Crystal, Symmetry, Case, Functional, Local magnetic moment on Cu [μ_B], Local magnetic moment on O [μ_B]
cobalt, "Fm3̄m, #225", "interstitial O paired with Cu substituting for Co, supercell of 108 sites, pair distance 3.95 Å, 1 shared host neighbour, O with 6 neighbouring Co", DFT-r2SCAN, 0.03, 0.18